Simulation summary

crystal & space group & case & functional & remark & result \\
\hline
Si2ON2 & Cmc21 & interstitial Si & DFT-HSE06 & - & (+2/+3) level relative to the valence band maximum 0.38 eV; (+2/+3) level's depth below the conduction band minimum 6.21 eV; (+1/+2) level relative to the valence band maximum 2.64 eV; (+1/+2) level's depth below the conduction band minimum 3.95 eV; (0/+1) level relative to the valence band maximum 3.85 eV; donor ionization energy (0/+1) 2.73 eV \\
Ge3TeSe2 & No. 156 & Ga_Ge defect, 1c site (2/3, 1/3, 0.68) & DD-RSH-CAM & - & acceptor ionization energy (-1/0) 0.00 eV; (-1/0) level's depth below the conduction band minimum 0.55 eV \\
SrAs2O6 & P-31m & interstitial H & DD-RSH-CAM & - & (-1/+1) level relative to the valence band maximum 6.15 eV; (-1/+1) level's depth below the conduction band minimum 1.46 eV \\
KTP-type potassium germanyl phosphate & - & vanadium-for-Ge substitution, site 4a: 0.13 0.5 0.56 & r2SCAN with HSE06 band edges & further charges may be stable & (0/+1) level relative to the valence band maximum 2.34 eV; donor ionization energy (0/+1) 3.30 eV; acceptor ionization energy (-1/0) 3.87 eV; (-1/0) level's depth below the conduction band minimum 1.77 eV \\
Ba2Bi2O5 & No. 14 & F_O defect, Wyckoff position 4e at (0.31, 0.73, 0.96) & DFT-HSE06 & - & (0/+1) level relative to the valence band maximum 2.09 eV; donor ionization energy (0/+1) 0.91 eV; acceptor ionization energy (-1/0) 2.25 eV; (-1/0) level's depth below the conduction band minimum 0.76 eV \\
HgCd2Te2Se & Cmc21 & In on Cd's site & DD-RSH-CAM & - & (0/+1) level relative to the valence band maximum 1.35 eV; donor ionization energy (0/+1) 0.00 eV \\
Ag2InBS4 & No. 82 & V_S defect & DFT-HSE06 & - & (0/+2) level relative to the valence band maximum 0.55 eV; (0/+2) level's depth below the conduction band minimum 1.60 eV \\
KBOF2 & No. 14 & S_F defect, Wyckoff position 4e at (0.09, 0.72, 0.37) & DFT-HSE06 & - & acceptor ionization energy (-1/0) 3.83 eV; (-1/0) level's depth below the conduction band minimum 4.28 eV \\
YCuSe2 & No. 12 & H_i defect & DFT-HSE06 & - & (-1/+1) level relative to the valence band maximum 0.91 eV; (-1/+1) level's depth below the conduction band minimum 1.06 eV \\
HZO & No. 4 & P_O defect, site 2a: 0.43 0.14 0.37 & DFT-HSE06 & further charges may be stable & (+1/+3) level relative to the valence band maximum 2.88 eV; (+1/+3) level's depth below the conduction band minimum 2.86 eV; (-1/+1) level relative to the valence band maximum 3.32 eV; (-1/+1) level's depth below the conduction band minimum 2.41 eV \\
InAsS3 & Pnma & Ge on As's site & r2SCAN+rVV10 with HSE06 band edges & further charges may be stable & (-1/+1) level relative to the valence band maximum 0.73 eV; (-1/+1) level's depth below the conduction band minimum 0.92 eV \\
V2WO8 & No. 8 & W_i defect & DFT-HSE06 & - & (+5/+6) level relative to the valence band maximum 1.90 eV; (+5/+6) level's depth below the conduction band minimum 0.76 eV \\
lithium hexafluorohafnate & No. 162 & H_i defect & DD-RSH-CAM & - & (-1/+1) level relative to the valence band maximum 9.73 eV; (-1/+1) level's depth below the conduction band minimum 4.39 eV \\
AgNb3O8 & No. 72 & V_Nb defect, on the 8j site with fractional coordinates 0.25, 0.23, 0 & r2SCAN with HSE06 band edges & - & (-3/-2) level relative to the valence band maximum 1.38 eV; (-3/-2) level's depth below the conduction band minimum 1.66 eV; (-5/-3) level relative to the valence band maximum 1.56 eV; (-5/-3) level's depth below the conduction band minimum 1.48 eV \\
α-PbO2-type tin dioxide & - & O_i defect & r2SCAN with HSE06 band edges & - & (+1/+2) level relative to the valence band maximum 0.97 eV; (+1/+2) level's depth below the conduction band minimum 2.16 eV; (0/+1) level relative to the valence band maximum 1.42 eV; donor ionization energy (0/+1) 1.71 eV \\
InS & I4/mmm & S vacancy & DD-RSH-CAM & - & (+1/+2) level relative to the valence band maximum 0.67 eV; (+1/+2) level's depth below the conduction band minimum 0.00 eV; (0/+1) level relative to the valence band maximum 0.67 eV; donor ionization energy (0/+1) 0.00 eV \\